Simulation summary

CaBi6V4O20 (space group P-1), antisite bismuth on the calcium sublattice | DD-RSH-CAM (remark: further charges may be stable) | transition level ε(1+/0) measured from the VBM: 2.50 eV | transition level ε(1+/0) measured down from the CBM: 2.45 eV
tetragonal CsPb2Cl5 (space group I4/mcm), (102) surface, ending in Pb over 2 Cl | r2SCAN+rVV10 | surface energy: 0.29 J m⁻²